First-principles data

Formula  Space group  Theory  Mean distance from the O site to its 4 nearest neighbours [Å]
Li2Ga2O3Te  C2  PBEsol  1.932